Computed values

oxygen vacancy near the a-SiO₂/a-InGaZnO₄ interface, depth in a-InGaZnO₄ = 1.2 Å, relative to interface 2 / TASK (remark: one site in one model; includes a wider rearrangement of the stack; a lower structure may be missing; the same calculation in HSE06 missed its lab check) / Et − Ev (+2/0), a-InGaZnO₄ 1.02 eV